When wurtzite MgS in P63mc is calculated with r2SCAN, of the electrons alone, at long wavelengths, the optical anisotropy Δn is 0.023 and the optical refractive index is 1.939. In experiments on MgS (Fm-3m), the refractive index is 2.271 (at 589 nm, 298 K).
When NaZnSnSb in No. 19 is calculated with r2SCAN, the shear modulus of elasticity is 24 GPa and the Young's modulus E is 60 GPa.
We ran r2SCAN+U on DyCoO3 in No. 62 and found that its relative weight of four-phonon processes in the scattering of heat-conducting phonons at room temperature (r2SCAN+U Boltzmann transport) is 5.0 %.
When Mn2PdRhTe2 in No. 115 is calculated with r2SCAN, the volume is 20.1 Å³ per atom.
When ZnGaSnAs3 in No. 20 (temperature: 300) is calculated with HSE06, the lattice thermal conductivity along the most conductive direction at room temperature from the Boltzmann transport equation with HSE06 is 20.16 W m-1 K-1, the average lattice thermal conductivity without isotope scattering at room temperature from the Boltzmann transport equation using HSE06 is 19.02 W m-1 K-1, the HSE06-BTE ratio of four-phonon to total scattering for heat-conducting modes at room temperature is 9.0 %, the HSE06 BTE mean free path Λ50 at 50% thermal conductivity accumulation at room temperature is 300.5 nm, the BTE-calculated a-axis lattice thermal conductivity κL at room temperature at the HSE06 level is 18.80 W m-1 K-1 and the bb component of the lattice thermal conductivity tensor at room temperature (BTE with HSE06 force constants) is 16.80 W m-1 K-1.
When the (101) surface of GaGe2 in No. 141 is calculated with r2SCAN, the γ_surf is 0.74 J m-2.
When the (010) surface of SiO2 in No. 6 is calculated with r2SCAN, the γ_surf is 2.03 J m-2. Experiment gives SiO2 (phase not stated) a mean surface energy of 0.287 J/m² (surface free energy in vacuo).
When BaGd2O4 in Pnma is calculated with Boltzmann equation in the hybrid HSE06 (remark: without scattering by spins), the lattice thermal conductivity anisotropy ratio κ_max/κ_min at room temperature (BTE, HSE06) is 2.53, the smallest eigenvalue of κ_lat (HSE06, phonon BTE, T = 300 K) is 2.56 W m-1 K-1 and the average lattice thermal conductivity at room temperature (HSE06) is 4 W m-1 K-1.
When TaNb6Cd7 in No. 38 is calculated with r2SCAN, the volume is 19.9 Å³ per atom.
When NaCl-type PaAs is calculated with r2SCAN, the volume is 24.2 Å³ per atom.
When RbBaSnNbO6 in F-43m (temperature: 300) is calculated with r2SCAN, the largest eigenvalue of κ_lat (r2SCAN, phonon BTE, T = 300 K) is 9.23 W m-1 K-1, the mean κ_lat at room temperature with no phonon–isotope scattering (r2SCAN phonon BTE) is 9.36 W m-1 K-1, the 4ph scattering rate Γ_4ph normalised by the total rate for heat-carrying modes at room temperature (BTE with r2SCAN force constants) is 4.0 %, the κ-weighted median phonon MFP (r2SCAN, BTE, 300 K) is 43.0 nm, the lattice thermal conductivity along the a axis at room temperature from the Boltzmann transport equation with r2SCAN is 9.23 W m-1 K-1 and the κph(300 K) parallel to b from the Peierls–Boltzmann equation at the r²SCAN level is 9.23 W m-1 K-1.
When Ba2Ni2Ir in No. 166 is calculated with r2SCAN+rVV10, from the optical spectrum, the free-carrier plasma energy is 3.04 eV.